DFT results

a-InGaZnO4 at a low density of 4.75 g/cm³, Zn atom (with a share of the trapped electrons; neighbours O at 1.93, 2.00 and 2.00 Å; nearest metal In at 2.49 Å; 2.43 Å from the defect) at interstitial H (charge -1; as a hydroxyl; nearest metals Zn at 2.4 Å, In at 2.7 Å, In at 2.8 Å, Zn at 2.9 Å and In at 2.9 Å) by r²SCAN ΔSCF (remark: not checked against measurements; a learned potential made the glass; metals trap two of the electrons, and in HSE06 such forms are almost never as stable as charge +1; includes a lasting rearrangement of the glass; without the cell's charged background, about 0.2 eV higher per unit of positive charge) => Zn 2p binding energy relative to the average for zinc in the defect-free film -0.34 eV